1. DyNiSb2 (P4/nmm), (201) surface, no spin: r²SCAN work function 4.5 eV
2. tetragonal PrW2Si2C (P4/mmm), (001) surface plane: r²SCAN work function 2.9 eV